[DFT (r2SCAN)] rutile germanium dioxide (space group P42/mnm, #136), S-on-O substitution: Bader charge of the S atom (defect charge +2) = 0.07 e, Bader charge of the S atom (defect charge +1) = -0.49 e, Bader charge of the S atom (defect charge 0) = -0.85 e
[DFT (r2SCAN)] hexagonal La2O3 (space group P-3m1), S on O's site, on the 1a site with 6 La + 6 O neighbours at a mean 2.94 Å (remark: this charge state isn't settled): Bader charge of the S atom (defect charge +2) = -0.24 e